Calculated properties

| Compound | System | Method | Remark | Result |
|---|---|---|---|---|
| the aqueous cleavage of the Zn-O bond of Zn(OH)(H2O)2-OZn(OH)(H2O)2 (a cluster model of an oxide of In, Ga, Zn or Sn, such as IGZO or ITO) by NH2OH (by its O) | 3 further explicit waters, etchant at 1 mol/L, a path on which the metal first binds the new group | ωB97M-V/C-PCM//B3LYP-D4 | this method missed its lab check; the metal has fewer neighbors than in many solids, so may react far more easily than its film; the metal may hold too few waters; ωB97M-V's barriers on metals are below measured ones; forms with a further bridge, which can be much lower, were left out | per-bond log10 TST rate (rate in s⁻¹) for 1 M etchant at T = 25 °C 6.2 |
| reaction in which HOCl oxidises the Ge–Ge bond of the germanium model fragment GeH2(GeH3)-GeH3 in an aqueous medium | oxidation by a one-step mechanism, 1 mol dm⁻³ etchant, 3 explicit water molecules added | LC-ωPBE-D3(BJ)/SMD//B3LYP-D4 | this method missed its lab check; the change with temperature is unreliable; B3LYP-D4 and ωB97M-V disagree, so the saddle may be misplaced; only the oxidant's O transfer was searched, and its Cl transfer may be much faster; ωB97M-V's barriers for Ge and SiGe are far above those from measured etch rates | per-bond log10 TST rate (rate in s⁻¹) for 1 M etchant at T = 80 °C -13.7 |